Calculated properties

At the a photodiode's simulation (drift-diffusion, with HSE06's gap and AMSET on r2SCAN's bands) level, beta-GaS (P63/mmc) (remark: for evenly absorbed light, since the calculation absorbs none) shows a photodiode bandwidth of 22.87 GHz and a saturation current density of 5451.8 A/cm².